Calculated properties

Crystal  Symmetry  System  Theory  Remark  Result
Ag1 Al1 La1 Y1  P4mm  (110) surface, 5.0 Å thin film  DFT (r2SCAN)  -  DOS within ~0.2 eV of EF 1.132 states/eV per atom
ordered In₀.₅Ga₀.₅As₀.₇₅Sb₀.₂₅  Pmm2  neutral v_Ga (next to 4 As), vs. pure elements, 32 atoms/cell  hybrid DFT (HSE06)  doubtful: it includes the strain energy of another functional's geometry  formation energy E_f 4.0 eV
Co6 Nb1 Ti5  Immm  -  r2SCAN+rVV10  doubtful: it includes the strain energy of another functional's geometry  formation enthalpy -0.3 eV per atom
As1 Cu3 Se4  I4̄2m  S_Se, substituted fraction x = 1/16  DFT (r2SCAN)  -  lattice constant a 5.545 Å; cell length c 11.03 Å; ⟨dNN⟩ (dopant site, 4-fold coordination) 2.279 Å; relative change in volume per atom -0.992 %
Ge2 Ti3  P4/mbm  -  WC  doubtful: it includes the strain energy of another functional's geometry  formation enthalpy -0.7 eV per atom
F1 In1 Se1  C2/m  -  rev-vdW-DF2  -  volume 22 Å³/atom
Ba2Ga3Sn  Pmm2  neutral Sn-on-Ga antisite (next to 2 Ga and 1 Sn), 24-atom cell, from the pure elements  hybrid DFT (HSE06)  doubtful: it includes the strain energy of another functional's geometry  formation energy E_f -0.1 eV
ordered Sb₂Se₀.₅Te₂.₅  P2/m  2D slab, 1L nanosheet  rev-vdW-DF2  -  conduction band minimum below the vacuum level 4.5 eV
Ag1 Ba2 C1 Ir1  P4/mmm  neutral Ir_Ag, vs. pure elements, 30 atoms/cell  DFT (LDA)  -  formation energy E_f 1.6 eV
KLi2LuSb2  P-3m1  -  r2SCAN+rVV10+SOC  -  calculated bandgap energy 0.7 eV
I6 In2 Rb1 Y1  R3  -  hybrid DFT (HSE06)  -  volume 49 Å³/atom
Be1 S4 Zn3  I4̄2m  (100) surface, 5.2 Å thin film  DFT (LDA)  -  conduction band minimum below the vacuum level 5.4 eV